First-principles data

According to GGA-PBEsol, a (112̄0) slab of Tl₃AsSe₃ in R3m (film 4.9 angstroms in thickness) has an E_vac − E_CBM of 2.89 eV.
According to HSE06@PBE, the (010) surface of Li2ZnGeO4 in C2/m (5.8 Å film) has an E_vac − E_CBM of 3.21 eV.
At the GGA-PBEsol level, a (112̄0) slab of CuPt-ordered Ga₀.₅Al₀.₅As in R3m (film 16.0 angstroms in thickness) shows a theoretical band-gap energy of 0.85 eV.
According to PBE+D3(BJ), a 2D sheet of ordered WSe₀.₅Te₁.₅ in Pm (1L nanosheet) has a heat of formation of -0.03 eV/atom.
At the SevenNet-l3i5 (machine-learned potential) level, Hf₂SnPbSi₄O₁₆ in Imm2 shows a heat of formation of -2.35 eV/atom.
According to GGA-PBE, a (110) slab of GaNbO₄ in C2/m (film 3.6 angstroms in thickness) (remark: doubtful: it includes the strain energy of another functional's geometry) has a γ_surf of 0.58 J/m^2.
At the GGA-PBEsol level, the (11-20) surface of SnSi5 in P3m1 (8.0 Å film, hydrogen-capped) shows an E_vac − E_CBM of 3.57 eV.
At the PBE+D3(BJ) level, a 2D sheet of In₆Se₅S in Cm (1L nanosheet) (remark: doubtful) shows an orientationally averaged effective hole mass (harmonic average) of 4.202 mₑ.